{"formula": "wurtzite-phase AlN(0001) film with top and bottom MoSi2(110) electrodes shorted together", "case": "8 cation planes thick, tetragonal MoSi2 strained to fit the film, abrupt single-domain model", "xc": "r2SCAN+rVV10", "remark": "not checked against measurements", "mean bulk cation–anion polar displacement along the out-of-plane direction [Å]": 0.59}
{"formula": "gas-phase dissociation Si(NMe2)2(NEtMe) → Si(NMe2)(NEtMe) + NMe2", "xc": "ωB97M-V//ωB97X-D3(BJ)", "remark": "not checked against measurements", "ΔE_diss(0 K) [eV]": 1.87}
{"formula": "pristine Ru(0001) slab", "case": "band of the symmetric Si-C stretch of CH3 bonded to Ru and Si (mixed with the skeletal bend at Ru bonded to C, 9 Ru and Si; one mode per cell) at the reacting site before the step Cl* + SiMe3* → SiMe3Cl (earlier: SiMe3Cl dissociates at its bond to Cl), 1.0 nm² cell", "xc": "GGA-PBEsol", "mean bond distance of the stretching bonds [Å]": 1.927}
{"formula": "aqueous Ge(OH)F2-OGe(OH)3 + H2O2 reaction (Ge–O cleaved, etchant O–O bond preserved, GeO2 cluster model)", "case": "3 further explicit waters, etchant at 1 mol/L, associative path", "xc": "ωB97M-V/C-PCM//B3LYP-D4", "remark": "this method missed its lab check", "Δ‡G at 25 °C (greatest increase from the reactants or any preceding local minimum) [kJ/mol]": 26.1, "log10(k_Eyring/s⁻¹) per bond at 25 °C with 1 mol/L etchant": 8.2}
{"formula": "gas-phase reaction SnH3(OEt) → SnH4 + MeCHO", "xc": "transition-state theory on ωB97M-V//PBE0-D3(BJ)", "remark": "not checked against measurements", "log10(k∞/s⁻¹) at 200 °C": -10.7, "log10(k∞/s⁻¹) at 300 °C": -6.4, "log10(k∞/s⁻¹) at 400 °C": -3.4}
{"formula": "rearranged form of α-cristobalite SiO2(101) with NH2", "case": "recoil ejection of O from the surface, kick along the outward normal to the O atom, which has 2 O-Si bonds to the surface and lies 2.29 Å below the highest atom, 1.63 nm² cell at 0 K, one trajectory after a recoil of 12.33 eV", "xc": "r2SCAN molecular dynamics", "site-projected magnetic moment of the O (atomic spheres) at 56.78 fs [μB]": 1.46, "site-projected magnetic moment of the O (atomic spheres) at 70.28 fs [μB]": 1.55, "site-projected magnetic moment of the O (atomic spheres) at 83.78 fs [μB]": 1.54}
{"formula": "N-terminated rock-salt TaN(111) / CsCl-type RuAl(110) junction", "case": "listed from the bottom up, matched at 12:8 surface cells, strained by up to 2.2%, each crystal's close-packed rows turned from the last one's by 8°", "xc": "r2SCAN + Landauer transport", "remark": "this method missed its lab check on sharp joins of pure metals; an idealized interface; it has moments that may be an artifact", "specific resistance [fΩ m²]": 3.76, "⟨R⟩ for electrons incident from the bottom TaN [%]": 86.5, "averaged electron reflection probability from the overlying RuAl side [%]": 83.3, "Landauer conductance per unit area [×10¹⁵ S/m²]": 0.2260}
{"formula": "Sc-doped wurtzite AlN with Sc on 41.7% of cation sites", "case": "(0001) film at +1% biaxial strain, one quasi-random Al28Sc20N48 cell, single domain", "xc": "r2SCAN+rVV10", "remark": "not checked against measurements", "elastic stiffness C11 [GPa]": 293, "elastic stiffness C12 [GPa]": 152, "elastic stiffness C13 [GPa]": 138, "elastic stiffness C33 [GPa]": 144, "elastic stiffness C44 [GPa]": 112}
{"formula": "diamond-cubic Ge", "sg": "Fd-3m", "case": "Ru on Ge's site", "xc": "r²SCAN", "nearest-neighbour Ru–Ge distance, charge state 0 [Å]": 2.39, "Δr(Ru) from the lattice site, q = 0 [Å]": 0.06, "nearest-neighbour Ru–Ge distance, charge state -1 [Å]": 2.36, "Δr(Ru) from the lattice site, q = -1 [Å]": 0.09}
{"formula": "nitrogen-containing SiO2 on the (110) surface of silicon", "case": "N atom (bonded to 3 Si at 1.73 to 1.74 Å; 2.7 Å into the amorphous SiO2 from the interface) in a stack", "xc": "HSE", "remark": "one small model of the interface", "ground-state intrinsic atomic orbital (IAO) charge on the nitrogen atom [e]": -1.14}
{"formula": "B1 magnesium monoxide", "xc": "HSE", "d(O–Mg) for the 6 closest Mg atoms [Å]": 2.10, "O–Mg bond-stretching stiffness for each of the 6 Mg atoms closest to O [eV/Å²]": 1.3}
{"formula": "Ta5N6", "sg": "No. 193", "case": "nitrogen-site aluminum", "xc": "optB86b-vdW on r2SCAN geometries", "remark": "not checked against measurements", "solution energy of Al relative to bulk Al and N2 [eV]": 2.88}
{"formula": "bare (110) face of RuAl", "case": "surface Al atom (bonded to 6 Ru and 3 Al, and to S of the adsorbate; level with the adsorbate-free surface's top heavy atom) beside reacted H2S (split into S (on Al and Ru) and 2 × H (on Ru)), coverage 1.00 per nm²", "xc": "r2SCAN ΔSCF on r2SCAN+rVV10 geometries", "remark": "its lab check passed, but had no case like this; its calibration, in a metal, may not carry over; other products may be lower", "Al 2p3/2 binding energy (referenced to the Fermi level, calibrated to one measured line) [eV]": 72.15}
{"formula": "an isolated pair of neutral Ga atoms", "case": "lowest electronic state found, head-on collision, by centre-of-mass energy", "xc": "scalar-relativistic Hartree-Fock", "remark": "not checked against measurements", "classical turning point at 1 eV [Å]": 1.994, "classical turning point at 3 eV [Å]": 1.806, "classical turning point at 10 eV [Å]": 1.540, "classical turning point at 30 eV [Å]": 1.273, "classical turning point at 100 eV [Å]": 1.007, "classical turning point at 300 eV [Å]": 0.797}
{"formula": "scission of a free C2H4 molecule yielding two separate CH2 fragments", "case": "parent molecule: ethylene", "xc": "CCSD(T)//ωB97X-D3(BJ)", "remark": "not checked against measurements", "ΔE_diss(0 K) [eV]": 7.40}
{"formula": "beta-gallium sesquioxide", "case": "carbon in an interstitial position, charge +2, C1 symmetry, local vibrational mode: the 3rd highest of 3", "xc": "HSE06 at r2SCAN's lattice", "remark": "its lab check passed, but had no case like this; may lie within the host's longitudinal optical band", "harm. freq. [cm-1]": 841}
{"formula": "Si-Si scission by NH3(aq) (Si model cluster: SiH(SiH3)2-SiH3)", "case": "3 further explicit waters, etchant at 1 mol/L, direct path with no adduct", "xc": "LC-ωPBE-D3(BJ)/SMD//B3LYP-D4", "remark": "this method missed its lab check; the change with temperature is unreliable", "log10(k_Eyring/s⁻¹) per bond at 80 °C with 1 mol/L etchant": -12.2}
{"formula": "O dangling bond (backed by one Al) with F in place of the O near the interface of amorphous Al2O3 on monolayer MoS2", "case": "0.3 Å into the amorphous Al2O3 from interface 2", "xc": "HSE06+D3(BJ)", "remark": "one site in one model; shallow levels aren't counted", "lowest-energy charge state throughout the monolayer MoS2 gap [e]": 0.00}
{"formula": "gas-phase ion-pair formation e⁻ + SnCp(OH) → SnCp⁺ + OH⁻ + e⁻", "xc": "CCSD(T)//ωB97X-D3(BJ)", "remark": "not checked against measurements", "0 K thermochemical threshold energy [eV]": 7.41}
{"formula": "1L-SnS2 on polar 1L-CuInP2Se6", "case": "√3×√3 on 1×1 cells, rotated by 30°, the polar layer strained to fit, the polar layer's dipole towards SnS2, which lies on its side with the Cu", "xc": "rev-vdW-DF2", "remark": "not checked against measurements", "vacuum-aligned VBM (upper-side vacuum) [eV]": -5.752, "E_C − E_vac,top [eV]": -5.409}
{"formula": "rutile titanium(IV) oxide", "sg": "No. 136", "case": "missing titanium atom, charge 0, spin 1, about C1 symmetry, nucleus: O with 1 O at 1.21 Å, part of the defect and with the most spin", "xc": "PBEsol on HSE06 geometries", "remark": "the state is in doubt", "isotropic hyperfine parameter a for ¹⁷O [MHz]": -18.2, "¹⁷O dipolar hyperfine coupling T (A∥ = a_iso + 2T) [MHz]": 45.0, "nuclear quadrupole coupling constant of ¹⁷O [MHz]": -8.69, "atomic spin population (Voronoi partitioning) [electrons]": 0.982}
{"formula": "Si vacancy with added 2 H near the interface of SiO2 on 4H-SiC(11-20)", "case": "2.3 Å into the 4H-SiC from interface 1", "xc": "r²SCAN", "remark": "one site in one model; the defect moves or rebonds away from this site; not checked against measurements", "binding energy (positive if bound) relative to 2 separate atoms of interstitial H 6.8 Å into the 4H-SiC (Fermi level at mid-gap of 4H-SiC) [eV]": 7.35}
{"formula": "amorphous HfO2 on amorphous InGa3Zn2O8", "case": "O atom (bonded to 2 Ga at 1.79 to 2.01 Å and 1 In at 2.14 Å; 3.7 Å from the defect's centre; 2.4 Å into the amorphous InGa3Zn2O8 from the interface) at an O vacancy (charge 0; 4.1 Å into the amorphous InGa3Zn2O8 from the interface) in a stack", "xc": "PBEsol ΔSCF on HSE06 geometries", "remark": "atoms' shifts narrowly missed their lab check; one small model of the interface; includes a wider rearrangement of the stack", "ΔE_B(O 1s) referenced to the average line position inside the a-InGa3Zn2O8 layer without the defect [eV]": -0.82, "initial-state (IS) core-level shift ΔE_IS of O 1s, with the mean binding energy inside the defect-free amorphous InGa3Zn2O8 taken as zero [eV]": -0.65, "final-state term in ΔE_B(O 1s), taking the interior mean of the defect-free amorphous InGa3Zn2O8 as zero [eV]": -0.17}
{"formula": "bare (100) face of TiN", "case": "reaction Mo(PhEt)2 → Mo(PhEt)* + PhEt* (Mo(PhEt)2 = bis(ethylbenzene)molybdenum) at a full inhibitor layer of acetylacetone (enol) (bound by Hacac → C5H7O2* + ½ H2; 3.4 per nm²), 1.78 nm² cell", "xc": "r2SCAN+rVV10", "remark": "not checked against measurements; a surface atom is drawn up, over an unknown barrier; from a constrained structure, not a true saddle", "E_TS − E(separated reactants) [eV]": 7.28, "activation barrier relative to the adsorbed state [eV]": 7.95, "increase in TS energy caused by the inhibitor, relative to the uninhibited surface, each at its best site [eV]": 7.30}